DFT results

Crystal  Symmetry  Case  Functional  Result
Ag₂Al₆CoRu  P3m1, no. 156  -  PBEsol  density of states within about 0.2 eV of the Fermi energy 0.348 states/eV per atom
AsCs₂F₆Rb  Fm3̄m, no. 225  under biaxial strain of +1.2% in the (110) plane  HSE06  average volume per atom 21.7 A^3/atom